First-principles data

crystal  space group  system  method  remark  result
dried amorphous SiO2, with strained, exposed Si and 1.4 free OH per nm²  -  reaction SiCl4 → SiCl3* + Cl*, 1.45 nm² cell  r2SCAN+rVV10  one patch of a glass that a learned potential made; the slab has a lower form  interatomic distance across the newly formed Cl–Si bond in the relaxed product 2.03 angstrom; interatomic distance across the newly formed Si–O bond in the relaxed product 1.60 angstrom
bare Rh(111) surface  -  Co atom (in C2CoNO3; bonded to N and 2 C, and to 3 Rh of the surface) of reacted Co(CO)3(NO) (split into C2CoNO3 (on Rh) and CO (on Rh)), θ = 1.01 nm⁻²  r2SCAN ΔSCF on r2SCAN+rVV10 geometries  not checked against measurements; other products may be lower; less sure for a transition metal in a compound  shift in cobalt 2p3/2 binding energy, after addition of the substrate's work function before adsorption, from that of cobalt bonded to N and 3 C in Co(CO)₃(NO) vapour -3.58 eV; initial-state part of the Co 2p3/2 shift (relative to Co bonded to N and 3 C in gaseous Co(CO)3(NO), after adding the adsorbate-free surface's work function) -0.79 eV; final-state (screening) part of the Co 2p3/2 shift (relative to Co bonded to N and 3 C in gaseous Co(CO)3(NO), after adding the adsorbate-free surface's work function) -2.79 eV
gaseous pyridazine  -  -  B2GP-PLYP-D3(BJ)//ωB97X-D3(BJ)  -  vertical IE 9.07 eV; adiabatic ionization potential 8.52 eV
bare W(110) versus amorphous SiO2 with 4.1 OH per nm²  -  initial uptake of Hf(NO3)4 after the inhibitor (dimethylamino)trimethylsilane (100 Pa; a layer with a one-molecule gap in each cell wherever it stays), precursor at 10 Pa  transition-state theory on optB88-vdW//r2SCAN+rVV10 (no better than guessing on published processes)  r2SCAN+rVV10 missed its lab check on sticking probabilities; first steps on ideal surfaces, not a film's selectivity; one patch of a glass that a learned potential made; the slab has a lower form; this approach missed its lab check on selectivity; uptake on SiO2 may be too high; uptake on W(110) may be too high  decadic logarithm of the uptake rate ratio r(W(110))/r(SiO₂) at 150 °C 1.2; decadic logarithm of the uptake rate ratio r(W(110))/r(SiO₂) at 250 °C 1.3
reaction Ni(iPr-dad)2* → Ni(CH3CH(CH3)NCHCHNC(CH3)CH3)(iPr-dad)* + H* on Ni/Si-terminated NiSi(111) precovered with 13.0 Si per nm²  -  1.54 nm² cell, iPr-dad: 1,4-diisopropyl-1,4-diazabutadiene  rev-vdW-DF2  this method puts whole depositions too far uphill; the surface itself rearranges; the search may have missed a lower arrangement of the layer  reaction energy relative to isolated adsorbed species, without coadsorbate interactions -1.81 eV
GeNi₂  No. 194  geometry optimized at the r²SCAN level  PBEsol  the lattice has imaginary phonons at 295 K in one or more functionals  ρ₀λ product along a (constant mean free path approximation) 7.38 ×10⁻¹⁶ Ω m²; c-axis ρ₀λ figure of merit in the constant-mean-free-path approximation 11.4 ×10⁻¹⁶ Ω m²; product of bulk resistivity and electron mean free path ρ0λ (constant λ, conductivity averaged over directions) 8.35 ×10⁻¹⁶ Ω m²
Ir(111) at a terrace loading of 8.8 O/nm²  -  etch step *IrO + *O → IrO2(g) (the Ir is an adatom, and takes O from the terrace), simulation cell with a 1.02 nm² cross-section parallel to the surface  rev-vdW-DF2//r2SCAN+rVV10  not checked against measurements; a structure isn't fully relaxed; the open-shell product is less sure  desorption energy (E_des) of the gas-phase product 3.07 eV
H_i defect in amorphous In-Ga oxide, cation ratio In:Ga = 3:1  -  sample #4, 180 atoms  HSE06  a learned potential made the glass; not checked against measurements; the RPA puts such levels lower in energy; the trap may ionise in a larger cell  E_CBM − ε(+1/-1), each charge state in its own ground-state site -0.90 eV
GaN  -  substitutional Si on the N site (SiN), spin magnetic moments of 0 and 1 μB in charge states +3 and +2, respectively  r2SCAN + one-dimensional multiphonon theory with HSE06 coupling  it has rearranged away from the named sites; one charge is never the lowest (negative U); the same atoms are lower as another defect; from an extrapolated curve; other routes probably dominate; such values missed their lab check badly, and real capture can be far faster  direct multiphonon electron capture cross-section at 300 K, charge state +3 5.2e-20 cm²
gas-phase dissociative ionization e⁻ + BMe2(NHMe) → BMe2 + NHMe⁺ (rearranged) + 2 e⁻  -  -  ωB97M-V//ωB97X-D3(BJ)  not checked against measurements  reaction threshold energy from thermochemistry at 0 K 11.56 eV
non-crystalline In-Ga oxide of metal composition In:Ga = 1:1  -  O atom (neighbours In at 2.09 Å (which has 5 O), In at 2.09 Å (5 O), In at 2.15 Å (6 O); 2.42 Å from the defect) at an O vacancy (charge +2; the missing O was bonded to 3 In and 1 Ga; nearest metals Ga at 2.0 Å, In at 2.3 Å, In at 2.5 Å, In at 2.7 Å and In at 3.3 Å)  r2SCAN ΔSCF  not checked against measurements; a learned potential made the glass; without the cell's charged background, about 0.2 eV higher per unit of positive charge  O 1s core-level binding energy shift relative to the O average in the defect-free film -0.17 eV
amorphous In-Ga-Zn oxide (In:Ga:Zn = 4:2:3)  -  Ga atom (bonded to 4 O; 3.26 Å from the defect) at interstitial H (charge -1; as a hydroxyl; nearest metals Zn at 2.4 Å, Ga at 2.5 Å, Zn at 3.0 Å, In at 3.2 Å and Ga at 3.3 Å)  r2SCAN  such values missed their lab check; a learned potential made the glass; it may ionize in a larger cell; metals trap two of the electrons, and in HSE06 such forms are almost never as stable as charge +1; includes a lasting rearrangement of the glass  C_Q(⁷¹Ga) 17.5 MHz; η (EFG) 0.37
MoP  No. 187  1/3[21̄1̄0](011̄1) slip  RPBE on r2SCAN geometries  not checked against measurements  unstable SFE with out-of-plane relaxation only 1879 mJ/m²
H/NiAl(110) with 13.0 H atoms nm⁻² adsorbed on the originally clean surface  -  reaction H(g) → H(surface), simulation cell with a 0.92 nm² cross-section parallel to the surface  r2SCAN+rVV10  this method missed its lab check  ΔEr averaged over coverage from 0 to this value -2.61 eV
H-terminated Ge(111) (one H per surface Ge atom)  -  etch step (*Ge)SiI3 + I2(g) → *GeI + SiI4(g) (I2 breaking the last Si-Ge back bond), computational cell spanning 1.25 nm² in the surface plane  r2SCAN+rVV10  this method missed its lab check on barriers; a lower path may exist  barrier height ΔE‡ above the adsorbed pre-reaction complex 1.69 eV; TS energy relative to isolated reactants 1.19 eV; Ea,rev (from adsorbed products) 2.90 eV; max(E_later − E_earlier) over all pairs of states on the reaction pathway, desorption included 1.69 eV
La atom dissolved interstitially in amorphous Ta₅₀Si₂₀N₃₀  -  optimized from starting points in the largest free-volume pockets, avg. over sites  RPBE on r2SCAN geometries  the same calculation in r2SCAN missed its lab check; a learned potential made the glass; some hops end in hardly any well; single hops understate the barrier to diffusion  lowest barrier for a single hop 1.25 eV; saddle-point solution energy of the lowest-barrier hop vs. bulk La 2.32 eV